Calculated properties

C2 K2 Pd1 (space group P-3m1, #164) was studied in LDA, where its lowest optical-branch frequency at the BZ center (negative for an imaginary mode) equals 55.52 1/cm.
I1 Mg1 Sc1 Se2 (space group I-4m2, #119) (under 3 GPa) was studied in PET-OMAD-S+D3(BJ) (machine-learned potential), where its lowest optical-branch frequency at the BZ center (negative for an imaginary mode) equals -34.28 1/cm.
Within PBEsol, Ge2 Si1 (space group Pmn21, #31) (remark: doubtful: it includes the strain energy of another functional's geometry) is found to have a formation energy from the elements of 0.02 eV/atom.
O6 Pb2 Ta1 Ti1 (space group Pmm2, #25) (in the AlPb2TaO6 lattice) was studied in r²SCAN, where its DOS near E_F (about ±0.2 eV) equals 0.280 states/eV per atom.
Within r²SCAN, rutile hafnium oxide is found to have a calculated lowest direct bandgap of 4.527 eV. In experiments on HfO2 (phase not stated), the smallest direct gap is 5.9 eV.
Within PW91, Ba2TiTaO6 (space group P4/mmm) is found to have a formation energy from the elements of -3.19 eV/atom.
Within EAM (force field), Al2 Cu4 Pt1 (space group R3m, #160) is found to have a K_0 of 98 GPa.
Cd5HgS3Se3 (space group Cm) (+2% biaxial strain in the (001) plane) was studied in PBEsol, where its electron band mass equals 0.05 mₑ.
Within MACE-MPA-0 (machine-learned potential), Ba1 Ca1 O6 Zr2 (space group Amm2, #38) is found to have a V/N of 15.1 Å^3/atom.
Within SevenNet-l3i5 (machine-learned potential), F2 O5 Pb3 Sc2 (space group I4/mmm, #139) is found to have a G_Hill of 28.93 GPa, a polycrystalline Young's modulus (Hill) of 76.84 GPa, an elastic constant C11 of 167.5 GPa, an elastic constant C12 of 62.04 GPa, an elastic constant C13 of 41.72 GPa and an elastic constant C33 of 86.89 GPa.
Al3 In2 N8 Y3 (space group Cm, #8) ((001) plane strained biaxially by -2.4%) was studied in PW91, where its directionally averaged hole effective mass (harmonic mean) equals 0.664 mₑ.
Pt1 Ru3 (space group Pm-3m, #221) was studied in PBE, where its K_0 equals 295 GPa.
Within PBEsol, As1 P1 Rb2 V1 (space group Immm, #71) is found to have a length of lattice vector a of 4.724 Å, a cell length b of 4.884 Å, a lattice constant c of 11.82 Å, a D_calc of 3.992 g/cm3, a ⟨d_NN⟩ of 2.747 Å and a shortest V–neighbor distance in the first coordination shell of 2.362 Å.
Within SevenNet-l3i5 (machine-learned potential), CoPdGe2 (space group P21) (-3% biaxial strain in the (001) plane) is found to have a V/N of 14.5 Å^3/atom.
Within PET-OMat-S (machine-learned potential), As3 Sb1 Sn6 (space group R-3m, #166) (remark: without LO-TO splitting) is found to have a top zone-centre optical mode of 118 1/cm.
Within PBEsol, Ag2 I3 (space group R-3c, #167) is found to have a V/N of 30.4 Å^3/atom.
Within r²SCAN, A15 Cr3Pt (initial space group Pm-3n) is found to have a DOS near E_F (about ±0.2 eV) of 1.456 states/eV per atom and an energy difference ΔE with respect to the P63/mmc phase of -4.03 meV atom⁻¹.
Within PBEsol, Al3As2Sb (space group P3m1) is found to have an aggregate shear-wave velocity V_S of 2.987 km s⁻¹ and a θ_D from elastic constants of 339.1 K.
Within r²SCAN, Si4 Ti3 W1 (space group Pmm2, #25) (-1.5% uniaxial strain parallel to [001]) is found to have a length of lattice vector a of 3.034 Å, a cell length b of 8.125 Å, a lattice constant c of 4.762 Å, a D_calc of 6.220 g/cm3, a ⟨d_NN⟩ of 2.616 Å and a shortest Si–neighbor distance in the first coordination shell of 2.594 Å.
Within LDA (VWN), Au1 Bi1 O2 (space group P4mm, #99) (remark: doubtful) is found to have a DOS near E_F (about ±0.2 eV) of 0.156 states/eV per atom.
Mo1 Re1 S2 Se2 (space group P-6m2, #187) was studied in PBE+D3(BJ), where its D_calc equals 7.479 g/cm3, its ⟨d_NN⟩ equals 2.458 Å, its length of lattice vector a equals 3.260 Å, its lattice constant c equals 12.16 Å and its average distance from the Mo site to its 6 nearest neighbors equals 2.525 Å.
Within PET-OMAD-S (machine-learned potential), Ba1 Hf2 O6 Sr1 (space group Pmm2, #25) (+2.4% uniaxial strain parallel to [001]) is found to have a V/N of 14.2 Å^3/atom.
Within PBEsol, Al3 In1 Pd2 (space group Fmm2, #42) is found to have a DOS near E_F (about ±0.2 eV) of 0.405 states/eV per atom.
As1 Cu3 P1 (space group Cmme, #67) was studied in PET-MAD-S 1.6 (machine-learned potential), where its G_Hill equals 27.91 GPa and its polycrystalline Young's modulus (Hill) equals 76.63 GPa.
Al1 B1 P2 (space group R3m, #160) was studied in PBEsol, where its calculated lowest direct bandgap equals 1.454 eV.
NbTiSi2 (space group Cmmm) (on the lattice of HfTiSi2) was studied in LDA, where its DOS near E_F (about ±0.2 eV) equals 0.610 states/eV per atom.
LiC (space group Immm) (+2% biaxial strain in the (010) plane) was studied in PBEsol, where its directionally averaged hole effective mass (harmonic mean) equals 1.770 mₑ, its total energy per atom referenced to zero strain equals 2.265 meV atom⁻¹ and its avg. in-plane stress (+ = tension) equals 1.791 GPa.
Hg1 Pb1 Te2 (space group R3m, #160) ((0001) plane strained biaxially by +3.6%) was studied in PBE+D3(BJ), where its V/N equals 39.0 Å^3/atom.
Within PBE+D3(BJ), WZrS2Te2 (space group Pm) is found to have a formation energy from the elements of -0.78 eV/atom.
Within r²SCAN, MoS3 (space group Pm-3m) is found to have a V/N of 25.4 Å^3/atom.
Within r2SCAN+rVV10, Ge2 Ni1 Pt1 Ti2 (space group P-4m2, #115) is found to have an electron band mass of 0.93 mₑ.
Within SevenNet-0 (machine-learned potential), Hf1 O8 Si2 Sn1 (space group I-4, #82) is found to have a V/N of 10.0 Å^3/atom.